DFT results

Pna21 ZnSiN2(010) on Pnma Sr2Si(001), fit 2
functional: r2SCAN+rVV10
W_sep: 1.46 J/m²
smallest cross-interface atomic separation: 1.82 Å
interface dipole potential: 2.05 eV

trigonal Ge2Sb2Te5(0001)/rhombohedral Sb2Te3(0001)
functional: r2SCAN+rVV10
W_sep: 0.341 J/m²
smallest cross-interface atomic separation: 3.89 Å
interface dipole potential: -0.0175 eV